HSE run on F6 In2 Ti1 in P-3m1 finished: calculated Eg = 3.55 eV
HSE run on Br5 Li1 Na2 Sr1 in Cmc2_1 finished: calculated Eg = 5.07 eV
HSE run on Li3Pu2ZrS6 in C2/m finished: calculated Eg = 0.00 eV
HSE run on At1 K1 O8 S2 in C2/m finished: calculated Eg = 3.91 eV
HSE run on Ca2 Ga1 In1 O5 in Cmc2_1 finished: calculated Eg = 4.08 eV
r²SCAN+U run on Cs4NaPu3O12 in I4/m finished: calculated Eg = 1.25 eV
HSE run on Fe1 O24 P6 Ti4 in P-1 finished: calculated Eg = 3.01 eV
HSE run on Cs3Cd2PuCl9 in P-3m1 finished: calculated Eg = 0.00 eV
GW (G₀W₀@r²SCAN) run on MnSeO4 in Cmcm finished: calculated Eg = 4.10 eV
r²SCAN run on La3Au3In8 in C2/m finished: calculated Eg = 0.00 eV
r²SCAN run on KBeCmF6 in P2_1/m finished: calculated Eg = 4.97 eV
HSE run on As3 Cu1 Zr2 in P-4m2 finished: calculated Eg = 0.00 eV
HSE run on monoclinic arsenic telluride finished: calculated Eg = 0.76 eV [experiment: band gap = 1.0 eV (monoclinic, 0 K)]
HSE run on As2 Cd2 Cs1 K1 in P4mm finished: calculated Eg = 0.83 eV
HSE run on NH4NiPO4·H2O in Pmn2_1 finished: calculated Eg = 5.65 eV
GW (G₀W₀@r²SCAN) run on Mg2Ge3O8 in C2/m finished: calculated Eg = 6.33 eV